RPBE//rev-vdW-DF2 predicts that CH$_{3}$C(CH)(CH$_{3}$)NH$_{2}$(ads) → CH$_{3}$C(C)(CH$_{3}$)NH$_{2}$(ads) + H(ads) on the Ru(0001) surface has an activation barrier from the adsorbed reactant of 0.29 eV.
r²SCAN+rVV10//rev-vdW-DF2 predicts that the reaction TiI3* → TiI2* + I* on Si/Ti-terminated C54-TiSi2(131) (axes a < b < c) (remark: the same calculation in rev-vdW-DF2 missed its lab check) has an activation barrier from the adsorbed reactant of 0.15 eV.
RPBE//rev-vdW-DF2 predicts that the dissociation step *Si(CH$_{3}$)$_{2}$(OH) → *Si(CH$_{3}$)(OH) + *CH$_{3}$ on the (110) facet of Mo has an activation barrier from the adsorbed reactant of 0.70 eV.
r²SCAN+rVV10//rev-vdW-DF2 predicts that the reaction Rh(C2H4)2(Cp)* → Rh(cyclo[CCHCHCHCH])(C2H4)2* + H* on Rh(111) precovered with 5.1 H per nm² (1.57 nm² cell) (remark: the same calculation in rev-vdW-DF2 missed its lab check on clean surfaces' barriers; the slab's lower magnetic state isn't used) has an activation barrier from the adsorbed reactant of 0.62 eV and an energy of the transition state less that on the clean surface, both relative to the gas of 0.04 eV.
RPBE//rev-vdW-DF2 predicts that *Mo(HCl)NCl2 → *MoNCl2 + *HCl on β-Mo2N(001) (Mo/N-terminated) (remark: a bond is so stretched that an adsorbate may be little more than its pieces) has an activation barrier from the adsorbed reactant of 0.00 eV.
optB88-vdW//rev-vdW-DF2 gives Al(C$_{2}$H$_{5}$)$_{2}$(CH$_{3}$)* → Al(C$_{2}$H$_{5}$)$_{2}$* + CH$_{3}$* on Al-terminated Al$_{3}$Ti(110) (remark: the same calculation in rev-vdW-DF2 missed its lab check) an activation barrier from the adsorbed reactant of 0.01 eV and an energy of the transition state relative to the gas-phase reactant of -1.04 eV.
RPBE//rev-vdW-DF2 gives CCHCH$_{2}$CCCHCHC(ads) → CCHCHCCCH$_{2}$CC(ads) + H(ads) on the Ir(211) surface an activation barrier from the adsorbed reactant of 0.39 eV.
RPBE//rev-vdW-DF2 predicts that N(CH$_{3}$)$_{3}$(ads) → CH$_{3}$N(CH$_{2}$)CH$_{3}$(ads) + H(ads) on the Ni(111) surface has an activation barrier from the adsorbed reactant of 1.01 eV and an energy of the transition state relative to the gas-phase reactant of 1.01 eV.
RPBE//rev-vdW-DF2 predicts that the reaction MoH2(cyclo[CCHCHCHCH])(Cp)* → MoH2(Cp)* + cyclo[CCHCHCHCH]* on Si-terminated Mo3Si(110) has an activation barrier from the adsorbed reactant of 0.67 eV.
optB88-vdW//rev-vdW-DF2 gives CH$_{3}$NH$_{2}$(ads) → CH$_{3}$NH(ads) + H(ads) on Al-terminated θ-phase CuAl$_{2}$(001) (remark: the same calculation in rev-vdW-DF2 missed its lab check) an activation barrier from the adsorbed reactant of 0.89 eV and an energy of the transition state relative to the gas-phase reactant of -0.25 eV.
rev-vdW-DF2 gives the reaction SiH2OC(CH3)(CHC(CH3)(O))* → acac* + SiH2* on Sc/Si-terminated ScSi(010) (axes c < a < b) (acac: acetylacetonate) (remark: this method missed its lab check; the program warned about an electronic state) an activation barrier from the adsorbed reactant of 0.35 eV.
rev-vdW-DF2 gives the decomposition of surface-bound CN to surface-bound carbon and nitrogen atoms on nickel/silicon-terminated NiSi(111) (remark: this method missed its lab check) an activation barrier from the adsorbed reactant of 1.30 eV.
rev-vdW-DF2 predicts that *RhH(PF$_{3}$) → *Rh(PF$_{3}$) + *H on the Al/Rh-terminated RhAl(110) facet (remark: this method missed its lab check) has an activation barrier from the adsorbed reactant of 0.28 eV.
r²SCAN+rVV10//rev-vdW-DF2 predicts that the reaction cyclo[CH2CH2CHCHCH]* → CpH* + H* on Si-terminated PtSi(011) (axes b < a < c) (remark: the same calculation in rev-vdW-DF2 missed its lab check) has an activation barrier from the adsorbed reactant of 1.06 eV.
r²SCAN+rVV10//rev-vdW-DF2 gives the reaction Ni(iPr-amd)* → Ni(CH3CH(CH3)NC(CH3)NC(CH3)CH3)* + H* on Ni-terminated δ-Ni2Si(100) (axes b < a < c) (iPr-amd: N,N'-diisopropylacetamidinate) (remark: the same calculation in rev-vdW-DF2 missed its lab check) an activation barrier from the adsorbed reactant of 0.62 eV.
RPBE//rev-vdW-DF2 predicts that the reaction Al(dmap)(CH3)2* → Al(dmap)(CH3)* + CH3* on Cu(111) (dmap: 1-dimethylamino-2-propoxide) (remark: the reactant is unbound in this method, so this means little) has an activation barrier from the adsorbed reactant of 0.91 eV.
optB88-vdW//rev-vdW-DF2 gives the reaction CH2C* → CHC* + H* on Si-terminated ZrSi2(021) (axes c < a < b) (remark: the same calculation in rev-vdW-DF2 missed its lab check) an activation barrier from the adsorbed reactant of 1.01 eV.
RPBE//rev-vdW-DF2 gives the reaction Mo(N(CH3)2)4* → Mo(N(CH3)2)3* + N(CH3)2* on Si-terminated tetragonal MoSi2(112) (remark: the path may rise further; the barrier may be too low, as DFT didn't follow the whole path; only an estimate, as no saddle converged; the reactant is unbound in this method, so this means little) an activation barrier from the adsorbed reactant of 0.70 eV.
RPBE//rev-vdW-DF2 gives surface decomposition of SiH$_{2}$I$_{2}$* to SiHI$_{2}$* + H* on the Si termination of tetragonal-phase WSi$_{2}$(112) (remark: the reactant is unbound in this method, so this means little) an activation barrier from the adsorbed reactant of 0.28 eV.
r²SCAN+rVV10//rev-vdW-DF2 gives the reaction AlH(acac)* → AlH* + acac* on Al/Sc-terminated Al3Sc(111) (acac: acetylacetonate) (remark: the same calculation in rev-vdW-DF2 missed its lab check; DFT didn't follow the whole path) an activation barrier from the adsorbed reactant of 0.83 eV.
r²SCAN+rVV10//rev-vdW-DF2 predicts that the reaction HCl* → Cl* + H* on Si-terminated CoSi2(111) precovered with 16.1 Si per nm² (1.12 nm² cell) (remark: the same calculation in rev-vdW-DF2 missed its lab check on clean surfaces' barriers) has an activation barrier from the adsorbed reactant of 0.24 eV, a reverse activation barrier from the separately adsorbed products of 1.96 eV, an energy of the transition state relative to the gas-phase reactant of 0.04 eV and an energy of the transition state less that on the clean surface, both relative to the gas of 0.04 eV.